| formula | symmetry | functional | remark | result |
|---|---|---|---|---|
| PdIBr4 | P-1 | r²SCAN+rVV10 | - | electron effective mass parallel to the layers 2.2 mₑ; density-of-states mass of conduction electrons 3.1 mₑ; conduction band effective density of states N_c at 300 K 1.4e+20 cm⁻³; splitting between the lowest CB and the next like-spin CB 0.22 eV; effective mass (holes) 8.2 mₑ; in-plane effective mass of holes 7.4 mₑ |
| Cu4OF6 | P4_2/nmc | r²SCAN+U | - | average Bader charge of Cu 1.41 e; average Bader charge of O -1.16 e; average Bader charge of F -0.75 e |
| stannite-type CuZn2GaS4 | - | r2SCAN | - | band gap pressure coefficient 69.8 meV/GPa; calculated change in band gap per unit volumetric strain -5.72 eV; calculated derivative of the smallest direct gap with respect to ln V -5.72 eV; K 82.1 GPa |
| PdCuAuGa | Pmmm | r2SCAN | - | bulk modulus K 158 GPa |
| Zr4AlC2P | P-6m2 | r2SCAN | - | avg. Bader vol. (Zr) 13.6 Å³; avg. Bader vol. (Al) 26.6 Å³; avg. Bader vol. (C) 15.2 Å³; avg. Bader vol. (P) 21.7 Å³ |
| TiRhIrPt | Pmmm | r2SCAN | - | worst-axis resistivity scaling figure of merit ρ_0 × λ 11.9 ×10⁻¹⁶ Ω m² |
| LiSrRhF6 | P312 | r²SCAN + SOC | - | spin-orbit split-off energy 0.24 eV; spin-orbit-induced spin splitting in the valence band 37 meV; spin-orbit-induced spin splitting in the conduction band 15 meV |
| TiVC2 | P6_3/mmc | r2SCAN | - | intraband plasma frequency 3.56 eV; RMS Fermi velocity 3.01 ×10⁵ m/s; resistivity–mean free path product (ρλ) 13.7 ×10⁻¹⁶ Ω m²; minimum plasma frequency 3.36 eV; max. plasma freq. 3.94 eV; ρ × λ (best axis) 13.6 ×10⁻¹⁶ Ω m² |
| K4HgPu3O12 | P-1 | r²SCAN+U | - | total magnetic moment per atom 0.00 μB per atom |
| PdPt3 | I4/mmm | r2SCAN | - | bulk modulus K 241 GPa |
| MnNiAs2 | Pmn2_1 | r2SCAN | - | calculated band gap 0.00 eV |
| C3H6N8Na2O4 | P-1 | r²SCAN+rVV10 | - | average Bader charge of Na 0.89 e; average Bader charge of C 1.01 e; average Bader charge of O -1.26 e; average Bader charge of N -0.44 e; average Bader charge of H 0.62 e |
| K2VF5·H2O | C2/c | r²SCAN+U | - | average vanadium spin moment with its induced spin polarisation included 2 Bohr magnetons |
| CaLaCuZn | F-43m | r2SCAN | metallic, and in good metals electrons carry most of the heat | bulk-to-shear modulus ratio 1.95; longitudinal wave velocity 3.92 km s⁻¹; transverse speed of sound 2.16 km s⁻¹; average acoustic velocity 2.41 km s⁻¹; Debye temperature θ_D 248 K; minimum lattice contribution to the thermal conductivity 0.55 W m⁻¹ K⁻¹ |
| LiTl3Mn2Cl9 | P-3m1 | r²SCAN+U | - | Fermi-level DOS projected onto Tl 6s orbitals (per eV per Tl atom) 0.00; Fermi-level DOS projected onto Tl 6p orbitals (per eV per Tl atom) 0.00; Fermi-level DOS projected onto Mn 3d orbitals (per eV per Mn atom) 0.35; Fermi-level DOS projected onto Cl 3p orbitals (per eV per Cl atom) 0.15 |
| AgAuZn3 | Pnma | r2SCAN | - | 4d-projected electron count per Ag site in the occupied bands 9.9; barycentre of the filled part of the Ag 4d band referenced to the Fermi energy -5.09 eV; 5d-projected electron count per Au site in the occupied bands 9.8; barycentre of the filled part of the Au 5d band referenced to the Fermi energy -5.22 eV; 3d-projected electron count per Zn site in the occupied bands 10; barycentre of the filled part of the Zn 3d band referenced to the Fermi energy -7.76 eV |
| La2Pt4Al3Ge | P-4m2 | r2SCAN | - | imaginary part of the interband dielectric function at 0.5 eV 67; imaginary part of the interband dielectric function at 0.75 eV 57; imaginary part of the interband dielectric function at 1 eV 35; imaginary part of the interband dielectric function at 1.25 eV 28; imaginary part of the interband dielectric function at 1.5 eV 19; imaginary part of the interband dielectric function at 2 eV 12 |
| C4H5ClN2O4 | P21/c | r²SCAN+rVV10 | - | effective mass of electrons 9.50 mₑ |
| Hf6IrSn2 | P-62m | r2SCAN | - | C_abs/V of a small sphere in water (400–700 nm) 15 μm²/μm³; C_abs/V of a small sphere in water (700–1350 nm) 5.1 μm²/μm³ |
| LaMnAgGe2 | I-4m2 | r2SCAN | - | worst-axis resistivity scaling figure of merit ρ_0 × λ 27.1 ×10⁻¹⁶ Ω m²; transport spin polarization 42 % |
| ordered Hf0.5Ti0.5CoSb | Pm | r2SCAN | - | average Bader charge of Hf 1.56 e; average Bader charge of Ti 1.38 e; average Bader charge of Co -0.96 e; average Bader charge of Sb -0.51 e |
| Pt3GaO8 | R-3m | r²SCAN+rVV10 | - | total magnetic moment per atom 0.08 μB per atom |
| TiTcRhGe | F-43m | HSE06 | - | calculated smallest direct gap 0.68 eV; calculated E_g (with SOC) 0.60 eV; calculated SOC-corrected minimum direct gap 0.66 eV |
| CsTiSbO4 | P21/m | r²SCAN+rVV10 | - | 5p-projected electron count per Sb site in the occupied bands 1.5; occupied Sb 5p band center relative to the valence band maximum -3.30 eV; 2p-projected electron count per O site in the occupied bands 5.0; occupied O 2p band center relative to the valence band maximum -2.41 eV |